Calculated properties

DFT-r2SCAN gives a Ga atom (bonded to 4 O; 4.00 Å from the defect) at an O vacancy (charge 0; the missing O was bonded to 1 In, 1 Ga and 2 Zn; nearest metals In at 1.9 Å, Zn at 2.0 Å, Zn at 2.2 Å, Ga at 2.3 Å and Zn at 3.6 Å) in low-density amorphous structure of InGaZnO4 at 5.53 grams per cubic centimetre (remark: not checked against measurements; a learned potential made the glass; with the core hole its sign may differ) an initial-state contribution to the Ga 1s binding energy shift from the average over Ga atoms in the defect-free film of 0.26 eV and an initial-state Ga 1s core-level binding energy shift relative to the same atom in the defect-free structure of 0.13 eV.